Calculated properties

Task: estimate the PBE linear response, Monte Carlo result for MnCo4Al (space group Cmmm) (transition: Curie).
Answer: Curie temperature by linear response 1176 K

Task: estimate the r²SCAN linear response, Monte Carlo result for triclinic Fe3Cl8 (space group P1, No. 1) (transition: Curie).
Answer: Curie temperature by linear response 131 K

Task: estimate the r²SCAN linear response, Monte Carlo result for LiFe5S8 (space group R-3m).
Answer: Curie temperature by linear response 970 K

Q: What does r²SCAN linear response, Monte Carlo give for NiFeCrO4 (space group Imma) (transition: Curie)?
A: The Curie temperature by linear response is 525 K.
When NiFeCrO4 (inverse spinel, Fd-3m) is measured, the Curie temperature is 598 K.

Q: What does PBE linear response, Monte Carlo give for CrSbS3 (space group Pnma) (transition: Curie)?
A: The Curie temperature by linear response is 69 K.

Task: estimate the r²SCAN linear response, Monte Carlo result for orthorhombic YFe3Co2 (space group Cmmm, No. 65) (transition: Curie).
Answer: Curie temperature by linear response 1774 K

Q: What does r²SCAN linear response, Monte Carlo give for Mn2GeRuO6 (space group R3) (transition: Curie)?
A: The Curie temperature by linear response is 374 K.